## Re2CoRu (space group Pmm2)
r²SCAN results
bulk elastic modulus: 328 GPa

## LaCuSeS (space group P2<sub>1</sub>/c)
r²SCAN results
theoretical energy gap: 1.12 eV

## Tl<sub>5</sub>Tm<sub>2</sub>Bi<sub>3</sub>Te<sub>10</sub> (space group R-3m)
r²SCAN+rVV10 results
formation energy per atom: -0.68 eV per atom

## Cs<sub>3</sub>Li<sub>2</sub>F<sub>5</sub> (space group Amm2)
r²SCAN0 results
volume per atom: 20.9 Å³ per atom